{"formula": "amorphous SiO2 surface with an OH density of 4.1 nm⁻²", "case": "reaction O-H* + Ru(dmpd)2 → O-Ru(dmpd)* + Hdmpd (Ru(dmpd)2 = bis(2,4-dimethylpentadienyl)ruthenium) at a full inhibitor layer of acetic acid (bound by AcOH + OH* → C2H3O2* + H2O; 3.4 per nm²), less one molecule per cell,, 1.45 nm² cell", "xc": "rev-vdW-DF2//r2SCAN+rVV10", "remark": "not checked against measurements; a lower path may exist; a spectator ligand has slipped on or left its metal; an unconfirmed saddle; one patch of a glass that a learned potential made; the slab has a lower form", "transition-state energy referenced to the reactants at infinite separation [eV]": 1.36, "activation barrier from the adsorbed state [eV]": 2.07, "ΔETS = ETS(with inhibitor) − ETS(without inhibitor), best site on each surface [eV]": 1.18}